Simulation summary

amorphous InGaZnO4 of low density (4.75 g/cm³), O atom (bonded to 3 In; 3.27 Å from the defect) at an O vacancy holding two H (charge 0; as two H on metals; the missing O was bonded to 2 In and 1 Zn; nearest metals In at 2.1 Å, In at 2.5 Å, Zn at 2.5 Å, Zn at 2.6 Å and Zn at 3.7 Å) / DFT (r2SCAN) (remark: not checked against measurements; a learned potential made the glass; with the core hole its sign may differ) / O 1s binding energy shift without final-state effects, relative to the O average in the defect-free film: -0.17 eV / initial-state O 1s core-level binding energy shift relative to the same atom in the defect-free structure: -0.40 eV